Computed values

We ran PBEsol on HSE06 geometries on a carbon–silicon divacancy (Va_C–Va_Si) in 4H-silicon carbide (4H polytype, charge 0, spin 1, on the hexagonal site of Si and the quasi-cubic site of C, about Cs symmetry, nucleus: C with 4 Si at 1.88 to 1.90 Å, 2.98 Å from the atom with the most spin) (remark: the ground state is unsure) and found that its isotropic ¹³C hyperfine coupling a is 7.32 MHz, its axial ¹³C hyperfine coupling b (A∥ = a + 2b) is 1.63 MHz and its net spin on the atom (in its Voronoi cell) is 0.032 electrons.
We ran HSE06 on a complex of a C interstitial and interstitial H (C_i–H_i) in diamond (carbon) (charge 0, spin 1/2, about Cs symmetry, nucleus: C with 4 C at 1.49 to 1.56 Å, 2.21 Å from the atom with the most spin, mean of 2 alike) and found that its isotropic ¹³C hyperfine coupling a is 37.4 MHz, its axial ¹³C hyperfine coupling b (A∥ = a + 2b) is 3.38 MHz, its net spin on the atom (in its Voronoi cell) is 0.029 electrons, its net s spin on the atom (in its PAW sphere) is 0.005 electrons and its net p spin on the atom (in its PAW sphere) is 0.014 electrons.
When interstitial C (C_i) in low quartz (silicon dioxide) (charge +1, spin 1/2, about C1 symmetry, nucleus: C with 1 O at 1.17 Å and 2 Si at 1.97 to 2.00 Å, part of the defect, 1.17 Å from the atom with the most spin) is calculated with r2SCAN on HSE06 geometries (remark: a lower, rearranged state exists; in a test radical the isotropic part was over 25% off the all-electron value), the isotropic ¹³C hyperfine coupling a is -54.6 MHz and the axial ¹³C hyperfine coupling b (A∥ = a + 2b) is 28.2 MHz.